Zr6CBi (R-3) | r2SCAN | volume 21.4 A^3/atom
TiAu5As (P4/mmm) | PBEsol | volume 18.1 A^3/atom
ReCl6 (P-31m), +2% biaxial strain in the (0001) plane | rev-vdW-DF2 | volume 24.5 A^3/atom
La12PdAuIn4 (P-62m), -1.5% biaxial strain in the (0001) plane | PET-OMat-S (machine-learned potential) | volume 32.2 A^3/atom
Ti2CoPd intermetallic (No. 123) | optB88-vdW | volume 14.2 A^3/atom
NbZrCN (No. 51), (001) biaxial strain, ε = -0.5% | r2SCAN | volume 11.6 A^3/atom
Ga7P2N2Sb3 (No. 160) | r2SCAN | volume 21.1 A^3/atom
CuHg2GaS4 (Fmm2) | r2SCAN | volume 22.1 A^3/atom